Calculated properties

At the HSE06 level, triclinic AlGa4NP4 (space group No. 1) ((001)-plane biaxial strain: -2.4%, cell clamped out of plane) shows a computed lowest direct band-gap energy E_dir of 2.468 eV, a strain energy of 17.05 meV per atom and an average in-plane stress (tensile positive) of -6.539 GPa.
At the r2SCAN+D3(BJ) level, monoclinic ordered In0.25Al0.5Ga0.25Sb0.75As0.25 (space group No. 6) (biaxially strained by +2% in the (001) plane) (remark: doubtful: the gap is so narrow that the bands may be crossed or inverted) shows a computed lowest direct band-gap energy E_dir of 0.055 eV.